DFT results

Within r2SCAN+rVV10, the band of the antisymmetric C-H stretch of CH3 bonded to C (2 modes per cell) at the reacting site after the step O-MoCl4* + AlEt3 → O-MoEtCl3* + AlEt2Cl (earlier: MoCl5 binds at O-H and loses Cl as HCl) on α-cristobalite SiO2(101) with 4.9 single silanols per nm² (1.6 nm² cell) (remark: not checked against measurements; the product may have lower forms) is found to have an infrared intensity (per cell, field normal to the surface) of 2.1 km/mol.

Within HSE06, a Mg-on-Hf substitution paired with an interstitial Cu atom (Mg_Hf–Cuᵢ) in baddeleyite-type hafnium oxide (charge 0, spin 1/2, about C1 symmetry, nucleus: Mg with 6 O at 2.01 to 2.33 Å and 1 Cu at 2.46 Å, part of the defect, 2.46 Å from the atom with the most spin) is found to have a quadrupole coupling eQVzz/h of ²⁵Mg of 4.90 MHz, a field-gradient asymmetry η of 0.46 and a net spin on the atom (in its Voronoi cell) of -0.003 electrons.

Ga_Hf defect near the interface between amorphous HfO₂ and the amorphous In₃GaZn₂O₈ beneath it (2.0 Å from interface 2 in a-HfO₂, coordinated by 7 O) was studied in HSE06 (remark: one site in one model; a metastable level; this method missed its lab check), where its transition level above valence band of amorphous In3GaZn2O8 (0/-1) equals 0.82 eV, its transition level below conduction band of amorphous In3GaZn2O8 (0/-1) equals 1.44 eV, its transition level above valence band of amorphous HfO2 (0/-1) equals 0.77 eV and its transition level below conduction band of amorphous HfO2 (0/-1) equals 4.79 eV.

Within rev-vdW-DF2, the band of the antisymmetric deformation of CH3 bonded to three Ru (2 modes per cell) at the reacting site after the step SiMe3* → SiMe2* + Me* (earlier: SiMe3(NMe2) dissociates at its bond to NMe2) on clean Ru(0001) surface (simulation cell of 1.0 nm²) (remark: not checked against measurements; the product may have lower forms) is found to have an infrared intensity (per cell, field normal to the surface) of 0.0 km/mol.